Mg1 Mn1 Pd2 (P4/mmm, no. 123)
functional: r2SCAN + SOC
μ$_{orb}$ of Mn (spins ∥ c): 0.008 Bohr magnetons
μ$_{orb}$ of Mn (spins ∥ [1 $\bar{1}$ 0]): 0.010 Bohr magnetons

ScCo4Ge2 (P42/mnm)
functional: r2SCAN + SOC
μ$_{orb}$ of Sc (spins ∥ c): -0.019 Bohr magnetons
Sc orbital moment for magnetization along the a axis: -0.010 Bohr magnetons